First-principles data

DFT (PBEsol) predicts that substitutional Al on the Sb site in RhGaSb [F-43m] (1 in 8) has a DOS near E_F (about ±0.4 eV) of 0.448 states/eV per atom.

DFT (PBEsol) predicts that a neutral missing Pt atom (site 2 of 3) in Co₃Pt₅ [Cmmm] (32-atom cell) has a DOS near E_F (about ±0.4 eV) of 1.260 states/eV per atom, a spin polarization around the Fermi energy of -47.50 %, a cell spin magnetic moment of 29.34 μ_B and a highest spin magnetic moment among all atomic sites of 1.963 μ_B.